Computed values

When Cd1 Cu1 O2 [P21/m, No. 11] is calculated with r2SCAN+U, the total magnetic moment per atom is 0.00 μB per atom.
When Ti3Mn3GaSi2 [P-62m] is calculated with PBEsol, the total magnetic moment per atom is 0.00 μB per atom.
When Cr1 O5 Sr2 Y1 [P4/nmm, No. 129] is calculated with r2SCAN+U, the total magnetic moment per atom is 0.00 μB per atom.
When B1 N1 Ta3 [Cmcm, No. 63] is calculated with r²SCAN, the total magnetic moment per atom is 0.00 μB per atom.
When Ga2TiO2 [C2221] is calculated with r²SCAN (remark: the magnetic order is undecided), the total magnetic moment per atom is 0.03 μB per atom.
When CaCu5-type LaNi5 is calculated with r²SCAN, the total magnetic moment per atom is 0.30 μB per atom.
We ran PBEsol on Ni7 Zn1 [Fm-3m, No. 225] and found that its total magnetic moment per atom is 0.41 μB per atom.
When rutile-type FeO2 is calculated with r2SCAN+U, the total magnetic moment per atom is 0.00 μB per atom.